HSE06 hybrid DFT predicts that TaSb3O7 in P21 has a HSE06 Fermi surface complexity factor for electrons of 1.1, a me* (HSE06, lightest direction) of 0.52 m0, a maximum eigenvalue of the electron effective mass tensor at the HSE06 level of 1.51 m0, a smallest HSE06 direct gap between the first and second conduction bands near the band edge of 0.22 eV, an assured n-type complexity factor calculated with the HSE06 hybrid functional of 1.1 and an assured HSE06 electron DOS effective mass of 0.79 m0.
HSE06 hybrid DFT gives SnTi3O8 in P2 a HSE06 Fermi surface complexity factor for electrons of 1.2, a me* (HSE06, lightest direction) of 0.84 m0, a maximum eigenvalue of the electron effective mass tensor at the HSE06 level of 3.18 m0, a smallest HSE06 direct gap between the first and second conduction bands near the band edge of 0.40 eV, an assured n-type complexity factor calculated with the HSE06 hybrid functional of 1.2 and an assured HSE06 electron DOS effective mass of 1.61 m0.
HSE06 hybrid DFT gives scheelite-type WPbO4 a HSE06 Fermi surface complexity factor for electrons of 6.3, a me* (HSE06, lightest direction) of 0.80 m0, a maximum eigenvalue of the electron effective mass tensor at the HSE06 level of 9.14 m0, a smallest HSE06 direct gap between the first and second conduction bands near the band edge of 0.35 eV, an assured n-type complexity factor calculated with the HSE06 hybrid functional of 6.3 and an assured HSE06 electron DOS effective mass of 3.96 m0.
HSE06 hybrid DFT predicts that SnTi2O6 in P42/mnm has a HSE06 Fermi surface complexity factor for electrons of 1.2, a me* (HSE06, lightest direction) of 0.65 m0, a maximum eigenvalue of the electron effective mass tensor at the HSE06 level of 1.94 m0, a smallest HSE06 direct gap between the first and second conduction bands near the band edge of 0.47 eV, an assured n-type complexity factor calculated with the HSE06 hybrid functional of 1.2 and an assured HSE06 electron DOS effective mass of 1.30 m0.
HSE06 hybrid DFT predicts that SrZrO3 in Cmcm has a HSE06 Fermi surface complexity factor for electrons of 1.5, a me* (HSE06, lightest direction) of 0.43 m0, a maximum eigenvalue of the electron effective mass tensor at the HSE06 level of 2.89 m0, a smallest HSE06 direct gap between the first and second conduction bands near the band edge of 0.12 eV, an assured n-type complexity factor calculated with the HSE06 hybrid functional of 1.5 and an assured HSE06 electron DOS effective mass of 0.80 m0.
HSE06 hybrid DFT gives ZrOSe in P213 a HSE06 Fermi surface complexity factor for electrons of 4.5, a me* (HSE06, lightest direction) of 0.98 m0, a maximum eigenvalue of the electron effective mass tensor at the HSE06 level of 0.98 m0, a smallest HSE06 direct gap between the first and second conduction bands near the band edge of 0.01 eV, an assured n-type complexity factor calculated with the HSE06 hybrid functional of 4.5 and an assured HSE06 electron DOS effective mass of 2.67 m0.
HSE06 hybrid DFT gives ZnBa3O4 in R-3c a HSE06 Fermi surface complexity factor for electrons of 2.3, a me* (HSE06, lightest direction) of 0.78 m0, a maximum eigenvalue of the electron effective mass tensor at the HSE06 level of 1.55 m0, a smallest HSE06 direct gap between the first and second conduction bands near the band edge of 0.61 eV, an assured n-type complexity factor calculated with the HSE06 hybrid functional of 2.3 and an assured HSE06 electron DOS effective mass of 1.63 m0.
HSE06 hybrid DFT predicts that CaAs2O6 in P-31m has a HSE06 Fermi surface complexity factor for electrons of 1, a me* (HSE06, lightest direction) of 0.42 m0, a maximum eigenvalue of the electron effective mass tensor at the HSE06 level of 0.64 m0, a smallest HSE06 direct gap between the first and second conduction bands near the band edge of 1.87 eV, an assured n-type complexity factor calculated with the HSE06 hybrid functional of 1 and an assured HSE06 electron DOS effective mass of 0.47 m0.
HSE06 hybrid DFT predicts that V3GaO9 in P21/m has a HSE06 Fermi surface complexity factor for electrons of 2.2, a me* (HSE06, lightest direction) of 0.47 m0, a maximum eigenvalue of the electron effective mass tensor at the HSE06 level of 7.68 m0, a smallest HSE06 direct gap between the first and second conduction bands near the band edge of 0.24 eV, an assured n-type complexity factor calculated with the HSE06 hybrid functional of 1.9 and an assured HSE06 electron DOS effective mass of 1.68 m0.
HSE06 hybrid DFT predicts that MgSnO3 in R3c has a HSE06 Fermi surface complexity factor for electrons of 1, a me* (HSE06, lightest direction) of 0.32 m0, a maximum eigenvalue of the electron effective mass tensor at the HSE06 level of 0.33 m0, an assured n-type complexity factor calculated with the HSE06 hybrid functional of 1, an assured HSE06 electron DOS effective mass of 0.32 m0 and a minimum vertical separation between the two lowest conduction bands near the CBM (HSE06, up to 5 eV) of 4.00 eV.
HSE06 hybrid DFT predicts that pyrochlore Ca2Sb2O7 has a HSE06 Fermi surface complexity factor for electrons of 1, a me* (HSE06, lightest direction) of 0.31 m0, a maximum eigenvalue of the electron effective mass tensor at the HSE06 level of 0.31 m0, an assured n-type complexity factor calculated with the HSE06 hybrid functional of 1, an assured HSE06 electron DOS effective mass of 0.30 m0 and a minimum vertical separation between the two lowest conduction bands near the CBM (HSE06, up to 5 eV) of 4.39 eV.
HSE06 hybrid DFT predicts that Ti2Ga2O7 in P21/c has a HSE06 Fermi surface complexity factor for electrons of 2.2, a me* (HSE06, lightest direction) of 2.93 m0, a maximum eigenvalue of the electron effective mass tensor at the HSE06 level of 10.89 m0, a smallest HSE06 direct gap between the first and second conduction bands near the band edge of 0.04 eV, an assured n-type complexity factor calculated with the HSE06 hybrid functional of 2.2 and an assured HSE06 electron DOS effective mass of 6.51 m0.
HSE06 hybrid DFT gives HfMgN2 in I41/amd a HSE06 Fermi surface complexity factor for electrons of 1.5, a me* (HSE06, lightest direction) of 0.20 m0, a maximum eigenvalue of the electron effective mass tensor at the HSE06 level of 1.28 m0, a smallest HSE06 direct gap between the first and second conduction bands near the band edge of 2.28 eV, an assured n-type complexity factor calculated with the HSE06 hybrid functional of 1.5 and an assured HSE06 electron DOS effective mass of 0.36 m0.
HSE06 hybrid DFT gives CaGaO(BO3) in Ccc2 a HSE06 Fermi surface complexity factor for electrons of 1, a me* (HSE06, lightest direction) of 0.47 m0, a maximum eigenvalue of the electron effective mass tensor at the HSE06 level of 0.55 m0, a smallest HSE06 direct gap between the first and second conduction bands near the band edge of 1.99 eV, an assured n-type complexity factor calculated with the HSE06 hybrid functional of 1 and an assured HSE06 electron DOS effective mass of 0.51 m0.
HSE06 hybrid DFT gives BeZnO2 in Pna21 a HSE06 Fermi surface complexity factor for electrons of 1, a me* (HSE06, lightest direction) of 0.39 m0, a maximum eigenvalue of the electron effective mass tensor at the HSE06 level of 0.44 m0, an assured n-type complexity factor calculated with the HSE06 hybrid functional of 1, an assured HSE06 electron DOS effective mass of 0.40 m0 and a minimum vertical separation between the two lowest conduction bands near the CBM (HSE06, up to 5 eV) of 3.53 eV.
HSE06 hybrid DFT predicts that GaAcO3 in Pm-3m has a HSE06 Fermi surface complexity factor for electrons of 1, a me* (HSE06, lightest direction) of 0.28 m0, a maximum eigenvalue of the electron effective mass tensor at the HSE06 level of 0.28 m0, a smallest HSE06 direct gap between the first and second conduction bands near the band edge of 0.40 eV, an assured n-type complexity factor calculated with the HSE06 hybrid functional of 1 and an assured HSE06 electron DOS effective mass of 0.28 m0.
HSE06 hybrid DFT gives double perovskite TaInCa2O6 a HSE06 Fermi surface complexity factor for electrons of 1.1, a me* (HSE06, lightest direction) of 0.69 m0, a maximum eigenvalue of the electron effective mass tensor at the HSE06 level of 1.07 m0, a smallest HSE06 direct gap between the first and second conduction bands near the band edge of 0.09 eV, an assured n-type complexity factor calculated with the HSE06 hybrid functional of 1 and an assured HSE06 electron DOS effective mass of 0.79 m0.
HSE06 hybrid DFT predicts that Bi3NbO7 in C2221 has a HSE06 Fermi surface complexity factor for electrons of 0.9, a me* (HSE06, lightest direction) of 0.74 m0, a maximum eigenvalue of the electron effective mass tensor at the HSE06 level of 0.82 m0, a smallest HSE06 direct gap between the first and second conduction bands near the band edge of 0.17 eV, an assured n-type complexity factor calculated with the HSE06 hybrid functional of 0.8 and an assured HSE06 electron DOS effective mass of 0.66 m0.
HSE06 hybrid DFT gives alpha-Al2SrO4 a HSE06 Fermi surface complexity factor for electrons of 1, a me* (HSE06, lightest direction) of 0.43 m0, a maximum eigenvalue of the electron effective mass tensor at the HSE06 level of 0.45 m0, a smallest HSE06 direct gap between the first and second conduction bands near the band edge of 2.03 eV, an assured n-type complexity factor calculated with the HSE06 hybrid functional of 1 and an assured HSE06 electron DOS effective mass of 0.43 m0.
HSE06 hybrid DFT gives AgSmO2 in R-3m (remark: without spin-orbit coupling) a HSE06 Fermi surface complexity factor for electrons of 1.1, a me* (HSE06, lightest direction) of 0.39 m0, a maximum eigenvalue of the electron effective mass tensor at the HSE06 level of 0.85 m0, a smallest HSE06 direct gap between the first and second conduction bands near the band edge of 2.95 eV, an assured n-type complexity factor calculated with the HSE06 hybrid functional of 1.1 and an assured HSE06 electron DOS effective mass of 0.63 m0.
HSE06 hybrid DFT predicts that β-Al2TiO5 in Cmcm has a HSE06 Fermi surface complexity factor for electrons of 1, a me* (HSE06, lightest direction) of 1.72 m0, a maximum eigenvalue of the electron effective mass tensor at the HSE06 level of 4.16 m0, a smallest HSE06 direct gap between the first and second conduction bands near the band edge of 0.00 eV, an assured n-type complexity factor calculated with the HSE06 hybrid functional of 1 and an assured HSE06 electron DOS effective mass of 2.82 m0.
HSE06 hybrid DFT predicts that scheelite-type MoCaO4 in I41/a has a HSE06 Fermi surface complexity factor for electrons of 1, a me* (HSE06, lightest direction) of 2.30 m0, a maximum eigenvalue of the electron effective mass tensor at the HSE06 level of 4.85 m0, a smallest HSE06 direct gap between the first and second conduction bands near the band edge of 0.27 eV, an assured n-type complexity factor calculated with the HSE06 hybrid functional of 1 and an assured HSE06 electron DOS effective mass of 2.81 m0.
HSE06 hybrid DFT gives beta-MoAg2O4 a HSE06 Fermi surface complexity factor for electrons of 0.9, a me* (HSE06, lightest direction) of 1.07 m0, a maximum eigenvalue of the electron effective mass tensor at the HSE06 level of 1.07 m0, a smallest HSE06 direct gap between the first and second conduction bands near the band edge of 0.73 eV, an assured n-type complexity factor calculated with the HSE06 hybrid functional of 0.9 and an assured HSE06 electron DOS effective mass of 1.00 m0.
HSE06 hybrid DFT gives Y6TeO12 in R-3 a HSE06 Fermi surface complexity factor for electrons of 0.9, a me* (HSE06, lightest direction) of 0.77 m0, a maximum eigenvalue of the electron effective mass tensor at the HSE06 level of 1.08 m0, a smallest HSE06 direct gap between the first and second conduction bands near the band edge of 1.85 eV, an assured n-type complexity factor calculated with the HSE06 hybrid functional of 0.9 and an assured HSE06 electron DOS effective mass of 0.81 m0.
HSE06 hybrid DFT predicts that Mg2CdO3 in P-3m1 has a HSE06 Fermi surface complexity factor for electrons of 1, a me* (HSE06, lightest direction) of 0.31 m0, a maximum eigenvalue of the electron effective mass tensor at the HSE06 level of 0.34 m0, an assured n-type complexity factor calculated with the HSE06 hybrid functional of 1, an assured HSE06 electron DOS effective mass of 0.33 m0 and a minimum vertical separation between the two lowest conduction bands near the CBM (HSE06, up to 5 eV) of 3.82 eV.
HSE06 hybrid DFT predicts that ZnSr2TeO6 in C2/m has a HSE06 Fermi surface complexity factor for electrons of 1, a me* (HSE06, lightest direction) of 0.33 m0, a maximum eigenvalue of the electron effective mass tensor at the HSE06 level of 0.38 m0, an assured n-type complexity factor calculated with the HSE06 hybrid functional of 1, an assured HSE06 electron DOS effective mass of 0.35 m0 and a minimum vertical separation between the two lowest conduction bands near the CBM (HSE06, up to 5 eV) of 3.94 eV.
HSE06 hybrid DFT predicts that Sr2MgB2O6 in C2/m has a HSE06 Fermi surface complexity factor for electrons of 1, a me* (HSE06, lightest direction) of 0.37 m0, a maximum eigenvalue of the electron effective mass tensor at the HSE06 level of 0.82 m0, a smallest HSE06 direct gap between the first and second conduction bands near the band edge of 0.35 eV, an assured n-type complexity factor calculated with the HSE06 hybrid functional of 1 and an assured HSE06 electron DOS effective mass of 0.58 m0.
HSE06 hybrid DFT predicts that Al2Mg3N4 in C2/c has a HSE06 Fermi surface complexity factor for electrons of 1, a me* (HSE06, lightest direction) of 0.29 m0, a maximum eigenvalue of the electron effective mass tensor at the HSE06 level of 0.31 m0, a smallest HSE06 direct gap between the first and second conduction bands near the band edge of 1.48 eV, an assured n-type complexity factor calculated with the HSE06 hybrid functional of 1 and an assured HSE06 electron DOS effective mass of 0.29 m0.
HSE06 hybrid DFT predicts that Cd2BaO3 in Pmmn has a HSE06 Fermi surface complexity factor for electrons of 1, a me* (HSE06, lightest direction) of 0.27 m0, a maximum eigenvalue of the electron effective mass tensor at the HSE06 level of 0.32 m0, a smallest HSE06 direct gap between the first and second conduction bands near the band edge of 1.75 eV, an assured n-type complexity factor calculated with the HSE06 hybrid functional of 1 and an assured HSE06 electron DOS effective mass of 0.29 m0.
HSE06 hybrid DFT gives GaScZn3O6 in R3m a HSE06 Fermi surface complexity factor for electrons of 1, a me* (HSE06, lightest direction) of 0.32 m0, a maximum eigenvalue of the electron effective mass tensor at the HSE06 level of 0.46 m0, a smallest HSE06 direct gap between the first and second conduction bands near the band edge of 1.31 eV, an assured n-type complexity factor calculated with the HSE06 hybrid functional of 1 and an assured HSE06 electron DOS effective mass of 0.35 m0.
HSE06 hybrid DFT gives CaFe2O4-type Ho2BaO4 (remark: without spin-orbit coupling) a HSE06 Fermi surface complexity factor for electrons of 1.2, a me* (HSE06, lightest direction) of 0.36 m0, a maximum eigenvalue of the electron effective mass tensor at the HSE06 level of 1.06 m0, a smallest HSE06 direct gap between the first and second conduction bands near the band edge of 0.47 eV, an assured n-type complexity factor calculated with the HSE06 hybrid functional of 1.2 and an assured HSE06 electron DOS effective mass of 0.67 m0.
HSE06 hybrid DFT gives UMgPb2O6 in P21/c a HSE06 Fermi surface complexity factor for electrons of 1.6, a me* (HSE06, lightest direction) of 4.82 m0, a maximum eigenvalue of the electron effective mass tensor at the HSE06 level of 10.53 m0, a smallest HSE06 direct gap between the first and second conduction bands near the band edge of 0.04 eV, an assured n-type complexity factor calculated with the HSE06 hybrid functional of 1.6 and an assured HSE06 electron DOS effective mass of 6.88 m0.